DFT results

compound & case & method & remark & result \\
\hline
reaction Al(CH3)2Cl* → Al(CH3)Cl* + CH3* on Al-terminated RuAl(100) precovered with 1.9 dmbd per nm² & 1.61 nm² cell, dmbd: 2,3-dimethylbutadiene & rev-vdW-DF2 & - & transition-state Al–C bond length for the bond being broken 3.64 Å; modulus of the imaginary harmonic frequency of the transition structure on a rigid slab 129 cm-1; net Bader charge on the adsorbate in the activated complex -0.42 e; ZPE correction to the forward barrier -0.05 eV \\
non-crystalline In-Ga oxide of metal composition In:Ga = 1:2 & In atom (bonded to 6 O; 3.94 Å from the defect) at an O vacancy with one H 3.6 Å away (charge -1; as H on metal; the missing O was bonded to 1 In and 2 Ga; the metals nearest to the vacant site are In at 1.5 Å, Ga at 1.7 Å, In at 2.5 Å, Ga at 3.0 Å and Ga at 3.3 Å) & LAK on r²SCAN geometries & such values missed their lab check, which had only other elements; a learned potential made the glass; metals trap two of the electrons, and in HSE06 such forms are almost never as stable as charge +1 & C_Q (e²qQ/h) of ¹¹⁵In 210 MHz \\